r2SCAN+rVV10 run on Ag5PTe6 (C2/m) finished: real part of the dielectric constant at a wavelength of 633 nm = -2.1, imaginary part of the dielectric constant at a wavelength of 633 nm = 20
DFT (r2SCAN) run on SnTi4SbN2 (P-6m2) finished: ε″ (interband, 0.5 eV) = 44, ε″ (interband, 0.75 eV) = 38, ε″ (interband, 1 eV) = 43, ε″ (interband, 1.25 eV) = 32, ε″ (interband, 1.5 eV) = 24, ε″ (interband, 2 eV) = 18
r2SCAN+rVV10 run on TbTe (Fm-3m) finished: bulk modulus B_0 = 72 GPa
r2SCAN+rVV10 run on Sn3NaP3 (Pmc2_1) finished: principal EFG component V_zz at the Na site = -0.33 ×10²¹ V/m², η_Q(Na) = 0.32, absolute value of the nuclear quadrupole coupling constant of sodium = 0.835 MHz, highest ν_NQR(Na) = 0.425 MHz
DFT (r2SCAN) run on AlGaSr2S5 (Cmc2_1) finished: avg. Bader charge (Sr) = 1.54 e, avg. Bader charge (Ga) = 1.31 e, avg. Bader charge (Al) = 2.31 e, avg. Bader charge (S) = -1.34 e
r2SCAN+rVV10 run on Ag3MgBa2Sb4 (P-4m2) finished: Drude plasma energy ħΩ_p = 4.13 eV, square root of the mean-square Fermi velocity = 13.3 ×10⁵ m/s, ρλ = 38.7 ×10⁻¹⁶ Ω m², smallest principal plasma frequency = 0.34 eV, maximum plasma frequency = 5.05 eV, ρλ product along the best axis = 25.9 ×10⁻¹⁶ Ω m²
DFT (r2SCAN) run on Sc2AgAl8 (P4/mmm) finished: formation energy = -0.30 eV per atom
r2SCAN shifted to the HSE06 gap run on U2LiNaS5 (I4/m) finished: zero-frequency electronic refractive index = 2.61, ion-clamped dielectric constant = 6.83, refractive index at 589 nm = 2.89, static electronic birefringence = 0.437, Δn(589 nm) = 0.547, E_onset (direct absorption, α = 1/μm) = 1.95 eV
DFT (r2SCAN) run on Cu3Ni9Ta4 (Pmm2) finished: interband ε_2 averaged over 800–2500 nm = 29
r2SCAN + SOC run on SrSi7N10 (Pc) finished: r2SCAN+SOC band gap = 4.55 eV
DFT (r2SCAN) run on Y3Mg3CuAgAu (P-6) finished: bare intraband plasma frequency ħω_p = 3.88 eV, lowest unscreened intraband plasma energy over electric-field directions = 3.28 eV, lowest volume plasmon energy E_p = 11.77 eV, plasmonic figure of merit −ε′/ε″ at 633 nm = 0.64, fraction of incident sunlight absorbed by an opaque specimen = 34 %, light transmittance τ_v of a 10 nm layer = 31 %
DFT (r2SCAN) run on U3PbRb4O12 (Im-3m) finished: d_NN(U–O) = 1.93 Å, d_NN(Pb–O) = 2.47 Å, d_NN(Rb–O) = 3.11 Å
DFT (r2SCAN) run on PdCa2H6 (I4/mmm) finished: stiffness coefficient c11 = 152 GPa, stiffness coefficient c12 = 37.7 GPa, stiffness coefficient c13 = 33.4 GPa, stiffness coefficient c33 = 101 GPa, stiffness coefficient c44 = 46.8 GPa, stiffness coefficient c66 = 37.1 GPa
DFT (r2SCAN) run on ZnZrMg2 (Pmma) finished: net magnetic moment μ = 0.00 μ_B/atom
DFT (r2SCAN) run on PtIrZr6 (I4/mmm) finished: DOS at the Fermi level = 0.80 per eV per atom
DFT (r2SCAN) run on Pu2CuAcN4 (Cmcm) finished: local magnetic moment on Cu = -0.06 μB, local magnetic moment on Pu = 3.67 μB
DFT (r2SCAN) run on Sr2Zn2Ge (C2/m) finished: ε″ (interband, 0.5 eV) = 36, ε″ (interband, 0.75 eV) = 22, ε″ (interband, 1 eV) = 17, ε″ (interband, 1.25 eV) = 21, ε″ (interband, 1.5 eV) = 20, ε″ (interband, 2 eV) = 14
r2SCAN+rVV10 run on Bi2GaNaRb2 (Ibam) finished: density-of-states mass of conduction electrons = 0.096 mₑ, effective DOS N_c (T = 300 K) = 7.4e+17 per cm³, CB1–CB2 separation = 0.20 eV, effective mass of holes = 0.76 mₑ, hole density-of-states effective mass = 2.1 mₑ, effective valence band density of states (300 K) = 7.4e+19 per cm³
r2SCAN+U run on Ta2Ti2Cu3O12 (C2/m) finished: per-atom electron population of the occupied O(2p) states = 5.0, barycentre of the filled part of the O 2p band referenced to the valence band edge E_v = -2.84 eV
DFT (r2SCAN) run on NiCr3B2 (Fmm2) (remark: metallic, and in good metals electrons carry most of the heat) finished: K/μ = 1.45, longitudinal sound velocity v_L = 8.07 km/s, transverse elastic wave velocity v_t = 4.84 km/s, average elastic wave velocity v_m = 5.35 km/s, Debye temperature (Θ_D) = 759 K, minimum lattice thermal conductivity κ_min = 2.2 W/m·K
DFT (r2SCAN) run on PdLi2TeO6 (Pnn2) finished: cell volume per atom = 10.3 Å³ per atom
r2SCAN+rVV10 run on PuZn2Br8 (C2/m) finished: net magnetic moment μ = 0.00 μ_B/atom
DFT (r2SCAN) run on Ag5Sb (C2/m) finished: real part of the dielectric constant at a wavelength of 633 nm = -10, imaginary part of the dielectric constant at a wavelength of 633 nm = 20
DFT (r2SCAN) run on Co2Fe6Mn (C2/m) finished: d_NN(Fe–Co) = 2.41 Å, minimum Fe–Fe interatomic distance = 2.42 Å, d_NN(Mn–Co) = 2.50 Å
DFT (r2SCAN) run on Hf3NiIr2ZnGa2 (Amm2) finished: absolute value of the nuclear quadrupole coupling constant of zinc = 7.57 MHz, highest ν_NQR(Zn) = 2.22 MHz, principal EFG component V_zz at the Ga site = 3.60 ×10²¹ V/m², η_Q(Ga) = 0.68, absolute value of the nuclear quadrupole coupling constant of gallium = 14.9 MHz, highest ν_NQR(Ga) = 8.00 MHz
DFT (r2SCAN) run on UNa3S4 (Cmmm) finished: net magnetic moment μ = 0.00 μ_B/atom
r2SCAN+rVV10 run on ThCe3Rb4S8 (R-3m) finished: avg. Bader charge (Rb) = 0.78 e, avg. Bader charge (Ce) = 1.83 e, avg. Bader charge (Th) = 2.30 e, avg. Bader charge (S) = -1.36 e
DFT (r2SCAN) run on Li4Ga3Si3O12Cl (P-43n) finished: modulus of rigidity = 31.5 GPa, E-modulus = 80.2 GPa, Poisson coefficient = 0.27, density ρ = 2.97 g cm⁻³, K = 58.6 GPa, A_U = 0.47
r2SCAN+rVV10 shifted to the HSE06 gap run on Sr2Ba2Sb3 (C2/m) finished: zero-frequency electronic refractive index = 2.95, ion-clamped dielectric constant = 8.71, refractive index at 589 nm = 3.60, static electronic birefringence = 0.285, Δn(589 nm) = 0.145, E_onset (direct absorption, α = 1/μm) = 1.31 eV
DFT (r2SCAN) run on InRhNd (P-62m) finished: d_NN(Rh–In) = 2.77 Å, d_NN(Nd–Rh) = 3.05 Å
DFT (r2SCAN) run on Sc5S7 (C2/m) finished: resistivity × MFP, worst axis = 257 ×10⁻¹⁶ Ω m²
DFT (r2SCAN) run on BiPd4Ca2Sb3 (P-4m2) finished: principal EFG component V_zz at the Ca site = 0.65 ×10²¹ V/m², η_Q(Ca) = 0.07, absolute value of the nuclear quadrupole coupling constant of calcium = 0.639 MHz, highest ν_NQR(Ca) = 0.137 MHz, principal EFG component V_zz at the Bi site = -47.3 ×10²¹ V/m², η_Q(Bi) = 0.00